Simulation summary

Crystal & Symmetry & System & Theory & Cell volume per atom [Å³/atom] \\
\hline
IrNiCuAl3 & P4mm & - & DFT (r2SCAN) & 12.7 \\
rhombohedral Pd$_{3}$Si$_{2}$ & R$\bar{3}$m & under biaxial strain of -1.2% in the (0001) plane & MACE-MPA-0 (machine-learned potential) & 14.7 \\
orthorhombic Ti$_{2}$TaGe$_{6}$ & C222 & - & r2SCAN+SOC & 15.8 \\
rhombohedral VTa$_{2}$N$_{3}$ & R32 & - & PET-MAD-S 1.6 (machine-learned potential) & 10.2 \\
rhombohedral MgZnTe$_{2}$ & R3m & under biaxial strain of -0.75% in the (0001) plane & DFT (r2SCAN) & 30.8 \\
tetragonal In$_{5}$P$_{4}$Sb & I$\bar{4}$m2 & - & DFT (PBEsol) & 27.1 \\
CsRbLi2Te2 & P4mm & - & r2SCAN+D4 & 33.9 \\
hexagonal Ba$_{2}$LiAuAs$_{2}$ & P$\bar{6}$m2 & under biaxial strain of +2% in the (10$\bar{1}$0) plane & DFT (PBEsol) & 27.1 \\
Nb3Cu & Pm-3n & - & PET-OMAD-S (machine-learned potential) & 16.2 \\
GaAl3AsP2Sb & Amm2 & - & GFN1-xTB (tight binding) & 22.7 \\
cubic MgScIrPt & F$\bar{4}$3m & - & SCAN+rVV10 & 15.5 \\
monoclinic CdHg$_{2}$ZnS$_{4}$ & Cm & -1.5% strain applied along the [100] axis & hybrid DFT (HSE06) & 24.1 \\